Compound, Symmetry, Functional, Shear elastic modulus [GPa], Young's modulus E [GPa]
ZrSiS, No. 129, DFT (PBE), 88, 214
LaCuAu2Si, No. 107, DFT (r2SCAN), 28, 78